Computed values

We ran r²SCAN+rVV10 on NbSe8Zr3 (R-3m, #166) and found that its Vzz(Zr) is -3.41 ×10²¹ V/m², its zirconium electric field gradient (EFG) asymmetry parameter is 0.58, its unsigned quadrupole coupling constant (QCC) of Zr is 14.5 MHz, its highest pure quadrupole resonance frequency of zirconium is 4.12 MHz, its Vzz(Nb) is -4.22 ×10²¹ V/m² and its niobium electric field gradient (EFG) asymmetry parameter is 0.00.
We ran r2SCAN on CCaGa2Ru2 (P4/mmm, #123) and found that its Vzz(C) is 3.72 ×10²¹ V/m² and its carbon electric field gradient (EFG) asymmetry parameter is 0.00.